Computed values

LDA predicts that wurtzite-structure GaN with 33.3% of its cation sites occupied by In ((0001) film, in-plane biaxial strain +1%, a single quasi-random Ga32In16N48 configuration) (remark: the same calculation in HSE06 missed its lab check) has a calculated bandgap energy (counting any defect levels) of 1.06 eV.
r2SCAN+rVV10 predicts that the band of the antisymmetric N-H stretch of weakly hydrogen-bonded NH2 bonded to Hf and Si (one mode per cell) at the reacting site after the step N-H* + Hf(OMe)4 → N-Hf(OMe)3* + MeOH on β-phase Si3N4 (0001) surface with areal densities of 6.0 NH2/nm² and 6.0 NH/nm² (simulation cell of 1.5 nm²) (remark: the product may have lower forms) has a mean bond distance of the stretching bonds of 1.011 Å, a Cartesian force constant of the bonded pair projected onto the bond axis of 41.8 eV/Å² and a H···N hydrogen bond distance of 2.30 Å.
LAK + Boltzmann transport predicts that CsCl-type IrAl(110) carrying a lone Al adsorbate in every surface cell (surface area per cell: 101 Å²) (remark: the same calculation in r2SCAN missed its lab check on pure metals; a wider cell would probably scatter more) has a surface diffuseness 1 − p (0 = fully specular) of 0.318, a surface-scattering contribution to the resistivity–thickness product per surface, thick-film limit, averaged over current directions of 15.51 μΩ cm nm, a Δρ·d per surface, thick-film limit, I ∥ [001] of 5.84 μΩ cm nm, a Δρ·d per surface, thick-film limit, I ∥ [1-10] of 25.46 μΩ cm nm, a diffuse scattering cross section per defect of 3.2 Å² and a defect-induced increase in the resistivity-thickness product, scaled to a defect density of 1 nm⁻² of 1.58 μΩ cm nm.
HSE06 on r2SCAN geometries predicts that an In atom (bonded to 5 O at 2.05 to 2.22 Å) (the lower in coupling of 2 such) in a-InGaZnO4 (low density, 5.53 g/cc) (no defects, quench #1) (remark: such values missed their lab check, which had only other elements; a learned potential made the glass) has a ¹¹⁵In C_Q of -214 MHz.
PBEsol ΔSCF on r2SCAN geometries gives a nearest-neighbor V(Se)–V(W) pair in 2H-WSe2 (P6_3/mmc) (2H polytype, at the measured lattice, charge 0, atom: Se with 3 W at 2.45 to 2.56 Å, 3.2 Å from the defect) (remark: such values missed their lab check, which had only other elements) a Se 3d binding energy shift with respect to the pristine bulk of 0.22 eV.
RPBE ΔSCF on r2SCAN+rVV10 geometries gives a C atom (in CH3Al; bonded to 3 H and Al) of reacted AlMe3 (split into CH3Al (on Co and Si) and 2 × CH3 (on Si)) on bare CoSi2(111), ending in a Si-Co-Si trilayer (coverage 0.91 per nm²) (remark: its lab check passed, but had no case like this; other products may be lower) an E_B(C 1s) (E_F = 0, calibrated to one experimental line) of 283.19 eV.
r2SCAN+rVV10 predicts that the 180° DW on (110) in tetragonal KNbO3 (-2% epitaxial strain, polar axis along the film normal) (remark: not checked against measurements) has a domain wall energy density of 30.3 mJ/m², a polarization change across the domain wall of 105.1 μC cm⁻², an expansion perpendicular to the domain wall of 1 pm and a largest Bloch-like polar displacement in the wall of 0.000 Å.
RPBE gives MnP-type NiSi(010) with 7 N/nm² at its interface with another MnP-type NiSi(010) (written bottom/top, parallel close-packed rows) (remark: the same calculation in r2SCAN missed its lab check; an idealized interface) a lowest work of separation over all cuts of 1.73 J/m².
RPBE//r2SCAN+rVV10 predicts that the etch reaction 1/2 Al2O3(s) + 3 HCl(g) + 2 NH3(g) → AlCl3(NH3)2(g) + 1.5 H2O(g) of bulk Al2O3 (R-3c) (remark: only r2SCAN+rVV10 has a lab check's verdict) has an overall reaction energy, normalized per atom removed of -1.48 eV.
vdW-DF2 predicts that tBuOH adsorbed on bare Rh(111) (associative (non-dissociative) adsorption at 1.01 nm⁻²) has a min. d(O–Rh), adsorbate O to surface Rh of 2.38 Å.
r2SCAN gives a Ga atom (bonded to 5 O at 1.89 to 2.05 Å) in amorphous In-Ga oxide (In:Ga = 1:5) (defect-free, quenched sample 1) (remark: such values missed their lab check; a learned potential made the glass) a ⁷¹Ga NMR quadrupolar coupling parameter C_Q of 15.4 MHz and an asymmetry parameter η of the electric field gradient tensor of 0.23.
PBEsol predicts that B-doped, O-deficient tetragonal Hf0.5Zr0.5O2 (P42/nmc) with B on 6.25% of cation sites and compensating vacancies on 1.56% of O sites (0 GPa, Hf15Zr15B2O63 quasirandom supercell, single configuration) (remark: not checked against measurements; the tetragonal cell is distorted, and is tetragonal only on average) has an ε_∞ (mean) of 5.18.